In2AuSbTe2 (space group #119) was studied in CAM-B3LYP, where its calculated band gap equals 2.08 eV.